1. monoclinic GaBaH5 in P21, monoclinic: r2SCAN with spin–orbit coupling r2SCAN band gap with spin-orbit coupling 3.59 eV
2. monoclinic V3Na3O8 in C2/m, monoclinic: r2SCAN+U mean atomic volume 13 Å³/atom